Simulation summary

compound	space group	case	method	remark	result
rock-salt MgO with 4 Ga for Mg and 2 Mg vacancies per 16 formula units	-	most favorable arrangement found, cell and ions relaxed, space group C2/m, referred to pseudo-cubic axes a ≤ b ≤ c	DFT (LDA)	the same calculation in r2SCAN+rVV10 missed its lab check	soft-mode wavenumber along a 197 1/cm; soft-mode wavenumber along b 362 1/cm; soft phonon frequency for polarization along c 154 1/cm; soft-mode fraction of the ionic dielectric tensor component ε<sub>ion</sub>,aa 0.11; Δε<sub>soft</sub>/ε<sub>ion</sub> along b 0.13; soft-mode fraction of the ionic dielectric constant along c 0.44
adsorbate-free AlSb(110)	-	reaction Zn(CH3)2(g) → ZnCH3* + CH3* (dissociative adsorption; ZnCH3 goes to the Sb atom and CH3 to the Al atom) at two bonded surface atoms (bare Al and bare Sb), lateral cell area of 1.61 nm²	r2SCAN+rVV10	-	zero-point energy correction to the adsorption energy before reaction 0.03 eV; zero-point vibrational energy (ZPVE) correction to the reaction energy of the product relative to the separated reactants 0.03 eV
pristine Ta(110) surface	-	reaction GaMe3 → GaMe2* + Me* (dissociative adsorption), lateral cell area of 1.23 nm²	RPBE//r2SCAN+rVV10	r2SCAN+rVV10 missed its lab check on barriers	ΔE‡ (from the adsorbed state) 0.12 eV; apparent activation energy (TS relative to the separated reactants) -0.51 eV; reverse activation barrier E<sub>a</sub>(rev) 1.01 eV
amorphous Al<sub>2</sub>O<sub>3</sub> film on amorphous InGa<sub>3</sub>Zn<sub>2</sub>O<sub>8</sub>	-	O atom (bonded to 2 Al at 1.70 to 1.81 Å with an angle of 156°; 4.7 Å from the defect's centre; 3.7 Å into the amorphous Al2O3 from the other interface) at an O vacancy (charge 0; 5.2 Å into the amorphous Al2O3 from the interface) in a stack	HSE06 ΔSCF	atoms' shifts narrowly missed their lab check; one small model of the interface	O 1s core-level shift with respect to the mean binding energy in the interior of a-Al<sub>2</sub>O<sub>3</sub> without the defect -1.50 eV
reaction Rh(C2H4)2(Cp)* + H* → Rh(C2H4)2* + CpH* on Rh(100)	-	-	harmonic transition-state theory on optB88-vdW//rev-vdW-DF2	the same calculation in rev-vdW-DF2 missed its lab check on barriers; the path may rise further; the barrier may be far too high, as the path may not begin at the reactant's lowest pose; only an estimate, as no saddle converged	log10(k<sub>rev</sub>/s⁻¹) at 300 °C, per site at unit coverages -0.4
reaction cyclo[CCCHCHCHCH]* → cyclo[CCCCHCHCH]* + H* on Si-terminated tetragonal WSi2(112) precovered with 14.5 Si per nm²	-	lateral cell area: 1.24 nm²	RPBE//rev-vdW-DF2	the barrier may be far too high, as the path may not begin at the reactant's lowest pose; the surface itself rearranges; the search may have missed a lower arrangement of the layer	ΔΔE_TS (covered − clean, each vs. gas phase) 0.12 eV
S at the coincidence interface of Ru(0001) with N-terminated WC-type TaN(0001)	-	substituting for Ru 1.0 Å from the interface plane, one solute atom per 1.01 nm², matched at 16:13 surface cells, rotated by 13.9°, TaN strained by 2.2% and 2.2%	DFT-r2SCAN	not checked against measurements; an idealized interface, with no sites tried inside the TaN	solute segregation energy, referenced to a substitutional site in bulk Ru (negative values favour segregation) -0.63 eV
amorphous InGaZnO_x (In/Ga/Zn molar ratio 1/3/6)	-	Zn atom (bonded to 4 O; 3.04 Å from the defect) at interstitial H (charge +1; as a hydroxyl; nearest metals Ga at 2.5 Å, Zn at 2.6 Å, In at 3.0 Å, Zn at 3.0 Å and Zn at 3.1 Å)	DFT-r2SCAN	not checked against measurements; a learned potential made the glass; without the cell's charged background, about 0.2 eV higher per unit of positive charge; with the core hole its sign may differ	initial-state chemical shift of the Zn 1s binding energy from its mean in the defect-free film 0.36 eV; defect-induced initial-state shift in the Zn 1s binding energy of the same atom 0.11 eV
Ti atom inserted into amorphous SiO<sub>2</sub>	-	most stable site in each amorphous cell, cell-averaged	HSE06 on r2SCAN geometries	not checked against measurements; a learned potential made the glass	(2+/3+) thermodynamic transition level above the valence band edge 1.84 eV; (1+/2+) thermodynamic transition level above the valence band edge 3.28 eV; (0/1+) thermodynamic transition level above the valence band edge 4.84 eV
amorphous InGaZnO4 of low density (5.24 g/cm³)	-	H atom (neighbours Zn at 1.75 Å (which has 2 O), In at 1.90 Å (3 O); nearest O at 2.53 and 2.93 Å) at an O vacancy holding one H (charge 0; as H on metal; the missing O was bonded to 2 In, 1 Ga and 1 Zn; nearest metals Zn at 1.7 Å, Ga at 1.9 Å, In at 2.3 Å, In at 2.6 Å and In at 3.9 Å)	LAK on r2SCAN geometries	a learned potential made the glass; this form is never the stable one in HSE06	s contribution to the local spin moment in the PAW sphere 0.029 electrons
amorphous indium-zinc oxide (5:1 In:Zn)	-	Zn atom (bonded to 4 O; 3.43 Å from the defect) at interstitial H (charge -1; as a hydroxyl; nearest metals Zn at 2.5 Å, In at 2.7 Å, In at 2.9 Å, In at 2.9 Å and In at 3.1 Å)	LAK on r2SCAN geometries	such values missed their lab check; a learned potential made the glass; it may ionize in a larger cell; metals trap two of the electrons, and in HSE06 such forms are almost never as stable as charge +1; includes a lasting rearrangement of the glass	⁶⁷Zn NMR quadrupolar coupling parameter C_Q -24.5 MHz
rutile SnO<sub>2</sub>	-	tin-site calcium, net charge -2 e	PBEsol (partly with r2SCAN force constants) + T-matrix	not checked against measurements; the defect's scattering is probably a little low; a charged defect's resonance can depend on the cell's size	first (lowest) phonon-scattering resonance frequency, from phase shifts, whether sharp or broad 5.8 THz
beta-Si<sub>3</sub>N<sub>4</sub>	No. 176	silicon-site germanium adjacent to silicon-site boron, 0 charge state, S = 1/2, symmetry close to Cs	PBEsol on HSE06 geometries	-	total net spin on boron atoms -0.01 electrons; total net spin on germanium atoms 0.00 electrons; total net spin on nitrogen atoms 1.00 electrons; total net spin on silicon atoms 0.01 electrons
H/Si(111) (1 ML, one H on each top Si)	-	Cl atom (in ClOS; bonded to S) of reacted SOCl2 (split into ClOS (on Si) and Cl (on Si)), adsorption density 0.87 nm⁻²	PBEsol ΔSCF on r2SCAN+rVV10 geometries	its lab check passed, but had no case like this; other products may be lower; less sure, as electrons probably drifted into a level that the hole pulls down	E<sub>B</sub>(Cl 2p3/2) (adsorbate-free surface E<sub>vac</sub> = 0, calibrated to one experimental line) 204.58 eV
wurtzite GaN	-	silver interstitial, charge +2, spin 1/2, about Cs symmetry, nucleus: Ga with 4 N at 1.85 to 2.11 Å, 1 Ag at 2.35 Å and 3 Ga at 2.58 to 2.67 Å, part of the defect, 3.54 Å from the atom with the most spin	DD-PBE0 on HSE06 geometries	the isotropic part lacks core polarization	isotropic hf interaction constant a of ⁶⁹Ga 17.9 MHz; anisotropic part (A∥ − a<sub>iso</sub>)/2 of the ⁶⁹Ga hyperfine interaction 0.63 MHz
H-terminated Si<sub>0.5</sub>Ge<sub>0.5</sub>(100)-(2×1) with one H per dimer atom	-	reaction Si-H* + AlCl3 → Si-AlCl2* + HCl (ligand exchange on a hydrogen-ended surface), lateral cell area of 1.22 nm²	transition-state theory on ωB97M-V//r2SCAN+rVV10	not checked against measurements; one random arrangement of the alloy; the products lie above the transition state	common logarithm of the barrier-crossing frequency per free site, in s⁻¹, from the gas at 1 Torr and 100 °C -10.1; common logarithm of the barrier-crossing frequency per free site, in s⁻¹, from the gas at 1 Torr and 200 °C -7.6; common logarithm of the barrier-crossing frequency per free site, in s⁻¹, from the gas at 1 Torr and 300 °C -5.9; common logarithm of the barrier-crossing frequency per free site, in s⁻¹, from the gas at 1 Torr and 400 °C -4.7; base-10 logarithm of the rate constant (s⁻¹) at 100 °C, with the adsorbed state as the initial state -9.3; base-10 logarithm of the rate constant (s⁻¹) at 200 °C, with the adsorbed state as the initial state -4.6
the aqueous equilibrium [Ge(OH)6]²⁻ + C6H6O ⇌ [Ge(C6H5O)(OH)5]²⁻ + H2O	-	ligand, in any protonation state: phenolate	PBE0-D3(BJ)/SMD//B3LYP-D4 with 12 explicit outer waters	not checked against measurements, and ωB97M-V/SMD's mean absolute error on binding constants is 2.5 log units	log10 equilibrium constant (25 °C) 1.5
ZrSiO4	I41/amd	Al on Si's site next to N on O's site, charge +3, C1 symmetry, local vibrational mode: the only one, mainly a stretch of O-N	DFT-r2SCAN	-	proportion of the vibrational mode's kinetic energy localised on the nitrogen of the defect 0.54; mode kinetic energy fraction on O at 1.16 Å from the defect's N 0.46; inclination to the c axis of the motion of the nitrogen atom in the defect 36 °
layered hexagonal ZnS doped with 16.7 cat% Ca, held flat	-	fully relaxed, single Zn<sub>40</sub>Ca<sub>8</sub>S<sub>48</sub> SQS	HSE06 on r2SCAN+rVV10 geometries	not checked against measurements	E − E<sub>wz</sub> 235.7 meV per formula unit
reaction Co(acac)2* → Co(acac)* + acac* on Si-terminated CoSi2(111) precovered with 16.1 Si per nm²	-	1.49 nm² cell, acac: acetylacetonate	harmonic transition-state theory on r2SCAN+rVV10//rev-vdW-DF2	the same calculation in rev-vdW-DF2 missed its lab check on clean surfaces' barriers; the barrier may be too high, as the path starts above the reactants' lowest state; may include the slab's own magnetism; the program warned about an electronic state; may be too fast, as any rise to the separated fragments isn't counted; may be bound too weakly, as this method favours another spin	lg(k<sub>fwd</sub>/s⁻¹) at 200 °C 5.9; lg(k<sub>fwd</sub>/s⁻¹) at 300 °C 7.2; lg(k<sub>fwd</sub>/s⁻¹) at 400 °C 8.2; log10 of the reaction probability per incident gas molecule at 300 °C 0.0
excess oxygen atom in a-Ti<sub>38</sub>B<sub>25</sub>N<sub>37</sub>	-	one structural model, energetically preferred site, distances to Ti: 1.91, 1.94, 2.05, 2.07 Å	DFT-r2SCAN	a learned potential made the glass	Bader effective charge of O -1.29 e; estimated partial volume per O atom 4.5 Å^3; largest single-atom displacement in the host matrix (species: Ti) 0.14 Å
bare (100) face of MgO	-	Si atom (bonded to 2 H and 2 N, and to O of the surface) of intact adsorbed SiH2(NEt2)2, adsorption density 0.57 nm⁻²	r2SCAN ΔSCF on r2SCAN+rVV10 geometries	not checked against measurements	shift in Si 2p3/2 binding energy from Si bonded to 2 H and 2 N in gas-phase SiH2(NEt2)2 -0.81 eV; initial-state part of the Si 2p3/2 shift (relative to Si bonded to 2 H and 2 N in gaseous SiH2(NEt2)2) 0.32 eV; final-state (screening) part of the Si 2p3/2 shift (relative to Si bonded to 2 H and 2 N in gaseous SiH2(NEt2)2) -1.13 eV
(Mg, W) co-doped monoclinic HfO<sub>2</sub> (P21/c) with 3.12% Mg and 3.12% W on the cation sites	-	fully relaxed, single Hf<sub>30</sub>MgWO<sub>64</sub> SQS	HSE06 on r2SCAN+rVV10 geometries	not checked against measurements	total energy difference with respect to the polar Pca2_1 polymorph -66.9 meV per formula unit
Sc-Al compound ScAl	No. 221	free-standing 1.32 nm diameter [100] nanowire, 24 atoms per unit cell, composition Al<sub>12</sub>Sc<sub>12</sub>, T = 300 K, transport along the wire axis	RPBE on rescaled r2SCAN geometries	not checked against measurements	ballistic conductance at E − E<sub>F</sub> = -0.2 eV 8.87 G₀; ballistic conductance at E − E<sub>F</sub> = -0.1 eV 7.90 G₀; ballistic conductance at E − E<sub>F</sub> = +0.1 eV 8.78 G₀; ballistic conductance at E − E<sub>F</sub> = +0.2 eV 7.16 G₀
the gas-phase dissociation Ru(NH2)(hfac)(CO)2 → Ru(NH2)(hfac)(CO) + CO	-	hfac: hexafluoroacetylacetonato	B2GP-PLYP-D3(BJ)//ωB97X-D3(BJ)	not checked against measurements; a ground state's spin is unsure	energy required to break the bond at T = 0 K 1.76 eV
zinc-blende InP	-	indium-site platinum, spin state with total moment 3 μB for defect charge 0 and 2 μB for defect charge -1	DD-r2SCAN + one-dimensional multiphonon theory with HSE06 coupling	the spin is unsure; from an extrapolated curve; other routes probably dominate; such values missed their lab check badly, and real capture can be far faster	σ<sub>p</sub>(T = 300 K) for direct multiphonon capture of a hole at a defect of charge -1 2e-20 cm²
amorphous InGaZnO_x (In/Ga/Zn molar ratio 3/1/1)	-	O atom (bonded to 4 In; 3.15 Å from the defect) at an O vacancy holding one H (charge -1; as H on metal; the missing O was bonded to 3 In and 1 Zn; nearest metals In at 2.0 Å, Zn at 2.2 Å, In at 2.3 Å, In at 2.3 Å and Ga at 3.0 Å)	DFT-r2SCAN	such values missed their lab check; a learned potential made the glass; it may ionize in a larger cell; metals trap two of the electrons, and in HSE06 such forms are almost never as stable as charge +1; includes a lasting rearrangement of the glass	C_Q(¹⁷O) -1.53 MHz; quadrupolar asymmetry 0.41
adsorbate-free Cu(111)	-	C atom (bonded to H, O and 2 C; C-O 1.42 Å, C-C 1.52 Å) of intact adsorbed Ti(OiPr)4, adsorption density 0.67 nm⁻²	PBEsol ΔSCF on r2SCAN+rVV10 geometries	not checked against measurements; the hole is probably overscreened in this small cell; a charge-transfer final state, so the main line may lie higher	core-level C 1s binding-energy shift (relative to C bonded to H, O and 2 C in gaseous Ti(OiPr)4, after adding the adsorbate-free surface's work function) 1.02 eV
gas-phase dissociation Pt(OH)(hfac)⁻ → Pt(OH) + hfac⁻	-	hfac: hexafluoroacetylacetonato	ωB97M-V//ωB97X-D3(BJ)	not checked against measurements	0 K dissociation energy 2.12 eV
(100) surface of LiF	-	ligand transfer F* + Al(C2H5)3 → C2H5* + AlF(C2H5)2, which hands C2H5 to a top Li atom (originally bonded to 5 F), A = 1.18 nm² per surface cell	r2SCAN+rVV10	-	new C–Li bond length in the product 2.38 Å
reaction of F⁻(aq) with the low-k SiOCH model cluster Si(OH)<sub>3</sub>-CH<sub>3</sub> that breaks the Si–C bond	-	no further explicit solvent waters, etchant at 1 M, associative pathway	LC-ωPBE-D3(BJ)/SMD//B3LYP-D4	this method missed its lab check; the change with temperature is unreliable; B3LYP-D4 and ωB97M-V disagree, so the saddle may be misplaced; with so few waters the barrier may be far off	log10 k (Eyring, per bond, k in s⁻¹, 80 °C, 1 M etchant) -6.3
germanium (100)-(2×1) surface with one SH group and one hydrogen atom per dimer and the groups lined up on one side of the row	-	band of the bend of GeH bonded to three Ge (2 modes per cell) at the reacting site before the step S-H* + MoO2Cl2 → S-MoO2Cl* + HCl, A<sub>cell</sub> = 1.3 nm²	DFT-PBEsol	not checked against measurements	surface-normal component of the infrared intensity per cell 0.1 km/mol